First-principles data

Crystal & Functional & Remark & Activation energy (E$_{a}$) relative to the adsorbed reactant state [eV] \\
\hline
CHC(O)CCHO* → CC(O)CCHO* + H* on Ir(100) & rev-vdW-DF2 & this method missed its lab check & 1.06 \\